Task: estimate the r²SCAN with HSE06 band edges result for Co on Zn's site in Sr2ZnPdO5 [Cmc21] (in equilibrium with the phases into which the crystal would decompose) (remark: further charges may be stable).
Answer: energy of defect formation with the Fermi level at the gap centre 0.19 eV